Simulation summary

formula, symmetry, system, functional, VBM depth below vacuum [eV]
C12H16CuN4O4(011) surface, P21/c, "H termination above 4 H (out of CH4), C (out of CH4) and C2H, from the bulk band edges", HSE06 hybrid DFT, 5.45
Hf2NiRuSb2(001) surface, I-42d, "NiRu termination above Hf2Sb2, from the bulk band edges", r2SCAN meta-GGA, 4.06